DFT results

- gamma-triphosphorus pentanitride, electrons in the conduction band: HSE06 + SOC Seebeck coefficient at 900 K (doping 1e+18 per cm³) -715 μV/K, Seebeck coefficient at 900 K (doping 1e+19 per cm³) -516 μV/K, Seebeck coefficient at 900 K (doping 1e+20 per cm³) -319 μV/K, Seebeck coefficient at 900 K (doping 1e+21 per cm³) -133 μV/K
- Rh₂TeO₆ (space group P4₂/mnm), electrons in the conduction band: r2SCAN + SOC (remark: The undoped crystal's own electrons and holes change the coefficient by 10 μV/K or more up to 10²⁰ per cm³ at 300 K, up to 10²⁰ at 600 K and up to 10²¹ at 900 K, and the second set's often at heavier doping and lower temperature too. Those values hang on the gap, and on giving electrons and holes the same relaxation time. r2SCAN usually makes a gap too narrow. HSE06 gives these bands a gap of 1.51 eV) Seebeck coefficient at 900 K (doping 1e+18 per cm³) -142 μV/K, Seebeck coefficient at 900 K (doping 1e+19 per cm³) -143 μV/K, Seebeck coefficient at 900 K (doping 1e+20 per cm³) -146 μV/K, Seebeck coefficient at 900 K (doping 1e+21 per cm³) -129 μV/K
- PtGeSeS₂ (space group C2/m), p-type carriers: r2SCAN + SOC (remark: The undoped crystal's own electrons and holes change the coefficient by 10 μV/K or more up to 10¹⁸ per cm³ at 900 K, and the second set's often at heavier doping and lower temperature too. Those values hang on the gap, and on giving electrons and holes the same relaxation time. r2SCAN usually makes a gap too narrow. HSE06 gives these bands a gap of 1.72 eV) Seebeck coefficient at 900 K (doping 1e+18 per cm³) 624 μV/K, Seebeck coefficient at 900 K (doping 1e+19 per cm³) 453 μV/K, Seebeck coefficient at 900 K (doping 1e+20 per cm³) 261 μV/K, Seebeck coefficient at 900 K (doping 1e+21 per cm³) 110 μV/K
- AgInTeS (space group Cc), electrons in the conduction band: HSE06 + SOC Seebeck coefficient at 900 K (doping 1e+18 per cm³) -380 μV/K, Seebeck coefficient at 900 K (doping 1e+19 per cm³) -195 μV/K, Seebeck coefficient at 900 K (doping 1e+20 per cm³) -69 μV/K
- AgCuCdSiSe₄ (space group I4̄), p-type carriers: r2SCAN + SOC (remark: The undoped crystal's own electrons and holes change the coefficient by 10 μV/K or more up to 10¹⁸ per cm³ at 600 K and up to 10¹⁹ at 900 K, and the second set's often at heavier doping and lower temperature too. Those values, of which some even have their sign reversed, hang on the gap, and on giving electrons and holes the same relaxation time. r2SCAN usually makes a gap too narrow. HSE06 gives these bands a gap of 1.32 eV) Seebeck coefficient at 900 K (doping 1e+18 per cm³) -147 μV/K, Seebeck coefficient at 900 K (doping 1e+19 per cm³) 495 μV/K, Seebeck coefficient at 900 K (doping 1e+20 per cm³) 376 μV/K, Seebeck coefficient at 900 K (doping 1e+21 per cm³) 194 μV/K
- pyrite platinum pernitride, electrons in the conduction band: r2SCAN + SOC Seebeck coefficient at 900 K (doping 1e+18 per cm³) -861 μV/K, Seebeck coefficient at 900 K (doping 1e+19 per cm³) -664 μV/K, Seebeck coefficient at 900 K (doping 1e+20 per cm³) -466 μV/K, Seebeck coefficient at 900 K (doping 1e+21 per cm³) -274 μV/K
- Ca5Mo2N7 (space group P-1), holes: HSE06 + SOC Seebeck coefficient at 900 K (doping 1e+18 per cm³) 714 μV/K, Seebeck coefficient at 900 K (doping 1e+19 per cm³) 516 μV/K, Seebeck coefficient at 900 K (doping 1e+20 per cm³) 316 μV/K, Seebeck coefficient at 900 K (doping 1e+21 per cm³) 100 μV/K
- Mg4ZnO5 (space group C2/m), electrons: r2SCAN + SOC Seebeck coefficient at 900 K (doping 1e+18 per cm³) -504 μV/K, Seebeck coefficient at 900 K (doping 1e+19 per cm³) -308 μV/K, Seebeck coefficient at 900 K (doping 1e+20 per cm³) -132 μV/K
- InMo₃Se₃ (space group P6₃/m), electrons in the conduction band: r2SCAN + SOC (remark: The undoped crystal's own electrons and holes change the coefficient by 10 μV/K or more up to 10²⁰ per cm³ at 300 K, up to 10²⁰ at 600 K and up to 10²¹ at 900 K, and the second set's often at heavier doping and lower temperature too. Those values, of which some even have their sign reversed, hang on the overlap, and on giving electrons and holes the same relaxation time. r2SCAN can close a real gap. HSE06 gives these bands no gap) Seebeck coefficient at 900 K (doping 1e+18 per cm³) -3 μV/K, Seebeck coefficient at 900 K (doping 1e+19 per cm³) -3 μV/K, Seebeck coefficient at 900 K (doping 1e+20 per cm³) -2 μV/K, Seebeck coefficient at 900 K (doping 1e+21 per cm³) -14 μV/K
- Sr₃Ge₂B₆O₁₆ (space group P1̄), p-type carriers: r2SCAN + SOC (remark: The holes are so heavy that they may hop rather than move in bands, which the calculation assumes) Seebeck coefficient at 900 K (doping 1e+18 per cm³) 831 μV/K, Seebeck coefficient at 900 K (doping 1e+19 per cm³) 632 μV/K, Seebeck coefficient at 900 K (doping 1e+20 per cm³) 434 μV/K, Seebeck coefficient at 900 K (doping 1e+21 per cm³) 235 μV/K
- CuTe2Br (space group P21/c), electrons: HSE06 + SOC Seebeck coefficient at 900 K (doping 1e+18 per cm³) -671 μV/K, Seebeck coefficient at 900 K (doping 1e+19 per cm³) -489 μV/K, Seebeck coefficient at 900 K (doping 1e+20 per cm³) -295 μV/K, Seebeck coefficient at 900 K (doping 1e+21 per cm³) -114 μV/K
- Rb₂PdI₂Br₄ (space group I4/mmm), p-type carriers: r2SCAN + SOC (remark: The undoped crystal's own electrons and holes change the coefficient by 10 μV/K or more up to 10¹⁸ per cm³ at 300 K, up to 10¹⁹ at 600 K and up to 10²⁰ at 900 K, and the second set's often at heavier doping and lower temperature too. Those values, of which some even have their sign reversed, hang on the gap, and on giving electrons and holes the same relaxation time. r2SCAN usually makes a gap too narrow. HSE06 gives these bands a gap of 0.85 eV) Seebeck coefficient at 900 K (doping 1e+18 per cm³) -244 μV/K, Seebeck coefficient at 900 K (doping 1e+19 per cm³) -213 μV/K, Seebeck coefficient at 900 K (doping 1e+20 per cm³) 163 μV/K, Seebeck coefficient at 900 K (doping 1e+21 per cm³) 136 μV/K
- Zn2SiTe4 (space group I-42m), holes: r2SCAN + SOC Seebeck coefficient at 900 K (doping 1e+18 per cm³) 685 μV/K, Seebeck coefficient at 900 K (doping 1e+19 per cm³) 488 μV/K, Seebeck coefficient at 900 K (doping 1e+20 per cm³) 294 μV/K, Seebeck coefficient at 900 K (doping 1e+21 per cm³) 126 μV/K
- BiSb3Te3S3 (space group Cm), electrons: HSE06 + SOC Seebeck coefficient at 900 K (doping 1e+18 per cm³) -93 μV/K, Seebeck coefficient at 900 K (doping 1e+19 per cm³) -236 μV/K, Seebeck coefficient at 900 K (doping 1e+20 per cm³) -138 μV/K
- NaSH (space group P21/m), electrons: HSE06 + SOC Seebeck coefficient at 900 K (doping 1e+18 per cm³) -512 μV/K, Seebeck coefficient at 900 K (doping 1e+19 per cm³) -316 μV/K, Seebeck coefficient at 900 K (doping 1e+20 per cm³) -145 μV/K
- olivine-type CaYGaO₄, electrons in the conduction band: HSE06 + SOC Seebeck coefficient at 900 K (doping 1e+18 per cm³) -534 μV/K, Seebeck coefficient at 900 K (doping 1e+19 per cm³) -337 μV/K, Seebeck coefficient at 900 K (doping 1e+20 per cm³) -156 μV/K